DFT results

TiMoN2 [P-6m2]
functional: r2SCAN
remark: the magnetic order is undecided
lead of parallel spins over the best other order: 0.0 meV per magnetic atom